* perovskite dysprosium orthogallate: a model fitted to full electron-phonon transport (PBEsol, on bands fitted to HSE06's) best power factor with electrons, as a mean over directions, by a model fitted to full matrix elements 3.4 μW/(cm K²)